Crystal  Symmetry  System  Theory  EA [eV]
diamond-cubic germanium  Fd$\bar{3}$m  (111) surface plane, 13.1-Å-thick slab passivated with hydrogen  PBEsol  4.06